DFT results

Calculations on a C antisite on the Si site next to vanadium replacing Si in 4H-CSi (space group P6<sub>3</sub>mc, no. 186) (4H polytype, charge -1, spin 1, on the quasi-cubic site of Si and the quasi-cubic site of Si, about C1 symmetry, nucleus: Si with 4 C at 1.83 to 1.90 Å, 3.13 Å from the atom with the most spin) with PBEsol on HSE06 geometries yield a ∫(ρ↑ − ρ↓) dV over the atom's Voronoi cell of 0.014 electrons.
With DD-PBE0 on HSE06 geometries, we obtain for the N–Sn complex (N<sub>O</sub>–Sn<sub>Hf</sub>) in monoclinic HfO<sub>2</sub> (space group P2<sub>1</sub>/c, no. 14) (charge +2, spin 1/2, on the O site with 3 Hf at a mean 2.08 Å, about C1 symmetry, nucleus: Hf with 7 O at 2.03 to 2.25 Å, 3.08 Å from the atom with the most spin) a ∫(ρ↑ − ρ↓) dV over the atom's Voronoi cell of 0.010 electrons.
With HSE06, we obtain for the Au–Ga complex (Au<sub>Si</sub>–Ga<sub>Si</sub>) in Si-I (charge -1, spin 1/2, about Cs symmetry, nucleus: Si with 4 Si at 2.36 Å, 3.83 Å from the atom with the most spin, mean of 2 alike) a ∫(ρ↑ − ρ↓) dV over the atom's Voronoi cell of 0.032 electrons, a s-orbital spin population in the atom's PAW sphere of 0.003 electrons, an integrated p spin density inside the atomic PAW sphere of 0.012 electrons and a N<sub>d</sub>↑ − N<sub>d</sub>↓ in the atom's PAW sphere of 0.001 electrons.
With PBEsol on HSE06 geometries, we obtain for Rh replacing Si in beta-N<sub>4</sub>Si<sub>3</sub> (charge -1, spin 1, about C1 symmetry, nucleus: Si with 4 N at 1.66 to 1.75 Å, 3.11 Å from the atom with the most spin) a ∫(ρ↑ − ρ↓) dV over the atom's Voronoi cell of 0.018 electrons.
Calculations on Si on Ga's site next to Te on P's site in zinc-blende GaP (space group F-43m) (charge +1, spin 1/2, about C3v symmetry, nucleus: Ga with 4 P at 2.35 to 2.39 Å, 3.93 Å from the atom with the most spin, mean of 6 alike) with PBEsol on HSE06 geometries (remark: this charge is never the stable one) yield a ∫(ρ↑ − ρ↓) dV over the atom's Voronoi cell of 0.018 electrons.
With r²SCAN on HSE06 geometries, we obtain for the La–W complex (La<sub>Zr</sub>–W<sub>Hf</sub>) in hafnium zirconium oxide HfZrO<sub>4</sub> (space group Pc, no. 7) (polar orthorhombic phase, Hf and Zr in alternate (001) planes, charge -1, spin 1, about C1 symmetry, nucleus: Hf with 7 O at 2.02 to 2.26 Å, 3.47 Å from the atom with the most spin) a ∫(ρ↑ − ρ↓) dV over the atom's Voronoi cell of 0.004 electrons.
Calculations on a substitutional Mo atom in diamond-cubic Ge (at the measured lattice, charge 0, spin 1, about Td symmetry, nucleus: Mo with 4 Ge at 2.48 to 2.49 Å, part of the defect and with the most spin) with DD-PBE0 on HSE06 geometries yield a ∫(ρ↑ − ρ↓) dV over the atom's Voronoi cell of 1.799 electrons.
Calculations on C on Si's site next to Hf on Si's site in α-quartz SiO2 (space group P3221) (charge +1, spin 1/2, about C1 symmetry, nucleus: Si with 4 O at 1.60 to 1.62 Å, 3.38 Å from the atom with the most spin) with PBEsol on HSE06 geometries yield a ∫(ρ↑ − ρ↓) dV over the atom's Voronoi cell of 0.000 electrons.
Calculations on the Al–Cl complex (Al<sub>Zr</sub>–Cl<sub>O</sub>) in monoclinic O<sub>2</sub>Zr (charge -1, spin 1/2, on the O site with 3 Zr at a mean 2.09 Å, about C1 symmetry, nucleus: Zr with 7 O at 2.05 to 2.30 Å, 3.29 Å from the atom with the most spin) with r²SCAN on HSE06 geometries yield a ∫(ρ↑ − ρ↓) dV over the atom's Voronoi cell of 0.044 electrons.
Calculations on Ca on Y's site next to Zr on Y's site in cubic Y2O3 (space group Ia-3) (charge +1, spin 1/2, on the Y site with 6 O at a mean 2.28 Å and the Y site with 6 O at a mean 2.28 Å, about C1 symmetry, nucleus: Y with 6 O at 2.17 to 2.54 Å, 2.54 Å from the atom with the most spin) with HSE06 yield a ∫(ρ↑ − ρ↓) dV over the atom's Voronoi cell of -0.002 electrons, a s-orbital spin population in the atom's PAW sphere of -0.002 electrons, an integrated p spin density inside the atomic PAW sphere of 0.004 electrons, a N<sub>d</sub>↑ − N<sub>d</sub>↓ in the atom's PAW sphere of -0.005 electrons and a f-projected spin magnetization within the atom's PAW sphere of 0.004 electrons.
Calculations on the S–S complex (S<sub>C</sub>–S<sub>C</sub>) in diamond (C) (charge +1, spin 1/2, about C2h symmetry, nucleus: C with 4 C at 1.52 to 1.56 Å, 2.91 Å from the atom with the most spin, mean of 4 alike) with r²SCAN on HSE06 geometries yield a ∫(ρ↑ − ρ↓) dV over the atom's Voronoi cell of 0.004 electrons.
With PBEsol on HSE06 geometries, we obtain for the Sb–vacancy complex (Sb<sub>Sn</sub>–V<sub>Sn</sub>) in rutile O<sub>2</sub>Sn (charge -2, spin 1/2, about C1 symmetry, nucleus: Sb with 6 O at 1.88 to 2.07 Å, part of the defect, 5.11 Å from the atom with the most spin) (remark: not fully relaxed) a ∫(ρ↑ − ρ↓) dV over the atom's Voronoi cell of 0.000 electrons.
Calculations on Rh replacing Al in α-Al<sub>2</sub>O<sub>3</sub> (space group R-3c, no. 167) (charge -1, spin 1/2, about C1 symmetry, nucleus: Rh with 6 O at 2.03 to 2.21 Å, part of the defect and with the most spin) with PBEsol on HSE06 geometries yield a ∫(ρ↑ − ρ↓) dV over the atom's Voronoi cell of 0.717 electrons.
Calculations on Cr on Si's site in zinc-blende SiGe (space group F-43m) (an ordered alloy, charge -1, spin 3/2, about C3v symmetry, nucleus: Ge with 3 Si at 2.36 to 2.37 Å and 1 Cr at 2.45 Å, 2.45 Å from the atom with the most spin) with r²SCAN on HSE06 geometries (remark: may be spin-contaminated) yield a ∫(ρ↑ − ρ↓) dV over the atom's Voronoi cell of 0.004 electrons.
Calculations on the P–Y complex (P<sub>Si</sub>–Y<sub>Hf</sub>) in HfO<sub>4</sub>Si (space group I4<sub>1</sub>/amd, no. 141) (charge +1, spin 1/2, about Cs symmetry, nucleus: Y with 8 O at 2.19 to 2.48 Å, part of the defect, 2.48 Å from the atom with the most spin) with DD-PBE0 on HSE06 geometries yield a ∫(ρ↑ − ρ↓) dV over the atom's Voronoi cell of -0.005 electrons.
Calculations on the Ge–vacancy complex (Ge<sub>La</sub>–V<sub>O</sub>) in A-La<sub>2</sub>O<sub>3</sub> (charge 0, spin 1/2, on the O site with 4 La at a mean 2.39 Å, about Cs symmetry, nucleus: La with 6 O at 2.32 to 2.84 Å, 3.91 Å from the atom with the most spin) with DD-PBE0 on HSE06 geometries (remark: this charge is never the stable one) yield a ∫(ρ↑ − ρ↓) dV over the atom's Voronoi cell of 0.079 electrons.